Computed values

We ran DFT-r2SCAN on CaNi5Ga7 [Imm2, #44] and found that its mean Bader basin volume (Ca) is 12.2 Å³, its mean Bader basin volume (Ni) is 13.2 Å³ and its mean Bader basin volume (Ga) is 14.6 Å³. We ran DFT-r2SCAN on Hf4Ni15Al [P4/mmm, #123] and found that its mean Bader basin volume (Hf) is 11.9 Å³, its mean Bader basin volume (Ni) is 12.8 Å³ and its mean Bader basin volume (Al) is 5.4 Å³. We ran r2SCAN+rVV10 on Cs2SrEuSb2 [P-4m2] and found that its mean Bader basin volume (Cs) is 45.8 Å³, its mean Bader basin volume (Sr) is 23.0 Å³, its mean Bader basin volume (Eu) is 26.4 Å³ and its mean Bader basin volume (Sb) is 66.4 Å³. When Cs5Pb2S4 [C2/m, #12] is calculated with r2SCAN+rVV10, the mean Bader basin volume (Cs) is 39.5 Å³, the mean Bader basin volume (Pb) is 34.3 Å³ and the mean Bader basin volume (S) is 38.0 Å³. When FeAl2O4 [I41/amd, #141] is calculated with r2SCAN+U, the mean Bader basin volume (Fe) is 10.9 Å³, the mean Bader basin volume (Al) is 3.2 Å³ and the mean Bader basin volume (O) is 12.6 Å³. When Sc8P3Te3Se [R-3m, #166] is calculated with DFT-r2SCAN, the mean Bader basin volume (Sc) is 13.6 Å³, the mean Bader basin volume (P) is 29.9 Å³, the mean Bader basin volume (Te) is 37.6 Å³ and the mean Bader basin volume (Se) is 28.9 Å³. When CaPb3I8 [R-3m, #166] is calculated with r2SCAN+rVV10, the mean Bader basin volume (Ca) is 14.7 Å³, the mean Bader basin volume (Pb) is 26.7 Å³ and the mean Bader basin volume (I) is 50.5 Å³. We ran DFT-r2SCAN on Sc5PtIn4 [P4/mmm, #123] and found that its mean Bader basin volume (Sc) is 13.0 Å³, its mean Bader basin volume (Pt) is 26.7 Å³ and its mean Bader basin volume (In) is 30.9 Å³. When Li2AgLaI6 [R3, #146] is calculated with r2SCAN+rVV10, the mean Bader basin volume (Li) is 4.3 Å³, the mean Bader basin volume (Ag) is 21.6 Å³, the mean Bader basin volume (La) is 22.8 Å³ and the mean Bader basin volume (I) is 48.3 Å³. When Sc3Pt2Ga3 [P-62m, #189] is calculated with DFT-r2SCAN, the mean Bader basin volume (Sc) is 10.7 Å³, the mean Bader basin volume (Pt) is 25.0 Å³ and the mean Bader basin volume (Ga) is 21.2 Å³. When MgSb [Pbca, #61] is calculated with r2SCAN+rVV10, the mean Bader basin volume (Mg) is 8.2 Å³ and the mean Bader basin volume (Sb) is 48.3 Å³. When Cs8AuI3Br4 [R-3m, #166] is calculated with r2SCAN+rVV10, the mean Bader basin volume (Cs) is 41.5 Å³, the mean Bader basin volume (Au) is 55.0 Å³, the mean Bader basin volume (I) is 62.3 Å³ and the mean Bader basin volume (Br) is 49.2 Å³. When PtAg5Au4 [P4/mmm] is calculated with DFT-r2SCAN, the mean Bader basin volume (Pt) is 18.2 Å³, the mean Bader basin volume (Ag) is 15.5 Å³ and the mean Bader basin volume (Au) is 18.8 Å³. When ScAlTe3 [Ama2, #40] is calculated with r2SCAN+rVV10, the mean Bader basin volume (Sc) is 11.9 Å³, the mean Bader basin volume (Al) is 8.5 Å³ and the mean Bader basin volume (Te) is 46.8 Å³. When Ni(OH)2 [P-3m1, #164] is calculated with r2SCAN+U+rVV10, the mean Bader basin volume (Ni) is 9.0 Å³, the mean Bader basin volume (O) is 12.5 Å³ and the mean Bader basin volume (H) is 1.9 Å³. We ran DFT-r2SCAN on CsCl-type PuRu [Pm-3m, #221] and found that its mean Bader basin volume (Pu) is 19.0 Å³ and its mean Bader basin volume (Ru) is 20.2 Å³. When Ti6P2O [C2/m, #12] is calculated with DFT-r2SCAN, the mean Bader basin volume (Ti) is 12.1 Å³, the mean Bader basin volume (P) is 20.6 Å³ and the mean Bader basin volume (O) is 10.1 Å³. We ran DFT-r2SCAN on Y3Ga5S12 [Ia-3d, #230] and found that its mean Bader basin volume (Y) is 14.7 Å³, its mean Bader basin volume (Ga) is 11.7 Å³ and its mean Bader basin volume (S) is 26.4 Å³. We ran r2SCAN+rVV10 on Fr2CaCl4 [I4/mmm, #139] and found that its mean Bader basin volume (Fr) is 43.8 Å³, its mean Bader basin volume (Ca) is 12.6 Å³ and its mean Bader basin volume (Cl) is 35.1 Å³. We ran DFT-r2SCAN on Sr2Pd3CuSn4 [P-4m2, #115] and found that its mean Bader basin volume (Sr) is 19.6 Å³, its mean Bader basin volume (Pd) is 24.4 Å³, its mean Bader basin volume (Cu) is 18.2 Å³ and its mean Bader basin volume (Sn) is 24.9 Å³. We ran r2SCAN+rVV10 on C6H8Cl2F3N3 [Cmcm, #63] and found that its mean Bader basin volume (C) is 7.8 Å³, its mean Bader basin volume (H) is 2.7 Å³, its mean Bader basin volume (N) is 14.2 Å³, its mean Bader basin volume (Cl) is 34.1 Å³ and its mean Bader basin volume (F) is 15.4 Å³. When CaPdAg3 [P21/m, #11] is calculated with DFT-r2SCAN, the mean Bader basin volume (Ca) is 12.6 Å³, the mean Bader basin volume (Pd) is 20.7 Å³ and the mean Bader basin volume (Ag) is 20.4 Å³. We ran DFT-r2SCAN on NiIr3Ge4 [Pm, #6] and found that its mean Bader basin volume (Ni) is 12.2 Å³, its mean Bader basin volume (Ir) is 18.5 Å³ and its mean Bader basin volume (Ge) is 13.3 Å³. We ran DFT-r2SCAN on BaPtCuGa [R3m, #160] and found that its mean Bader basin volume (Ba) is 29.3 Å³, its mean Bader basin volume (Pt) is 27.2 Å³, its mean Bader basin volume (Cu) is 18.1 Å³ and its mean Bader basin volume (Ga) is 18.7 Å³.